* bare (001) surface of monoclinic HfO2, surface Hf atom (bonded to 4 O, and to 2 F of the adsorbate; 0.8 Å below the adsorbate-free surface's top heavy atom) beside reacted SiF4 (split into F3Si (on Hf and O) and F (on Hf)), coverage 0.95 per nm²: r2SCAN ΔSCF on r2SCAN+rVV10 geometries (remark: its lab check passed, but had no case like this; the surface is metastable, as it has a lower form; its calibration, in a metal, may not carry over; other products may be lower; less sure for a transition metal in a compound) Hf 4f7/2 core-level binding energy (CLBE, from the surface's pre-adsorption vacuum level, aligned to one measured peak) 22.42 eV